First-principles data

Formula & Space group & System & Theory & Remark & Result & experimental value \\
\hline
Sc$_{2}$YAl$_{2}$N$_{5}$ & R3m & - & PET-OMAD-S (machine-learned potential) & - & bulk modulus 202 GPa & - \\
LiSbTe$_{2}$ & P4mm & - & PBEsol & doubtful: the cell is unstable against strain in DFT & elastic stiffness constant C$_{11}$ 76.91 GPa; elastic stiffness constant C$_{12}$ 36.07 GPa; elastic stiffness constant C$_{13}$ 13.66 GPa; elastic stiffness constant C$_{33}$ 50.92 GPa; elastic stiffness constant C$_{44}$ -48.41 GPa & - \\
Zn$_{3}$BeN$_{2}$O & P4/mmm & - & AM05 & - & density of states within about 0.2 eV of the Fermi energy 0.070 states/eV per atom & - \\
ScAlWO6 & P-31c & - & vdW-DF3-opt1 & - & atomic volume 10 Å³ per atom & - \\
wurtzite zinc(II) oxide & P6$_{3}$mc & uniaxially strained by +1% along [11$\bar{2}$0] & HISS & - & calculated direct band gap 3.458 eV; energy relative to the unstrained structure 0.515 meV per atom; uniaxial tensile stress (negative in compression) 1.413 GPa & unstrained ZnO (P63mc): band gap 3.44 eV (0 K, direct) \\
PdCuAl$_{2}$ & P4/mmm & - & rMS-RPBEl & - & atomic volume 14 Å³ per atom & - \\
Sr$_{2}$LaFeRu$_{2}$O$_{9}$ & P$\bar{3}$m1 & - & vdW-DF-C09 & - & magnetic moment 0.6 μB/atom & - \\
GaIn$_{4}$BAs$_{6}$ & Cm & - & HSE06 & - & calculated bandgap energy 0.2 eV & - \\
ZrNbGe2Sb2 & P4mm & - & HSE06 & - & atomic volume 20 Å³ per atom & - \\
In$_{2}$GaAlAs$_{4}$ & R3m & - & r2SCAN & - & a-axis length 4.163 Å; unit-cell parameter c 40.90 Å; mass density 5.079 g/cm³; average nearest-neighbor distance 2.501 Å & - \\
TiW2Sn & Ama2 & - & PBEsol & - & calculated bandgap energy 0.0 eV & - \\
Cs$_{2}$SrCl$_{4}$ & I4/mmm & - & HSE06 & - & bulk modulus 16 GPa & - \\
CsAgAsCl$_{6}$ & C2 & uniaxially strained by -0.5% along [001] & r2SCAN & doubtful: the average over energy may be far from the value at the Fermi level itself, and can even change the other way & density of states within about 0.2 eV of the Fermi energy 0.577 states/eV per atom & - \\
zinc dioxide & Pa$\bar{3}$ & -0.5% biaxial strain parallel to (110) & HSE06 & - & calculated direct band gap 4.613 eV & - \\
HgP$_{2}$ & P6$_{3}$/mmc & at a pressure of 2 GPa & HSE06+D3(BJ) & without LO-TO splitting & ω$_{max}$(Γ) 564 1/cm & - \\
CsLi2TaS4 & I-42m & - & PET-MAD-S 1.6 (machine-learned potential) & - & G$_{VRH}$ 9.33 GPa; Hill-averaged Young's modulus 24.99 GPa; elastic stiffness constant C$_{11}$ 41.76 GPa; elastic stiffness constant C$_{12}$ 28.29 GPa; elastic stiffness constant C$_{13}$ 15.02 GPa; elastic stiffness constant C$_{33}$ 36.93 GPa & - \\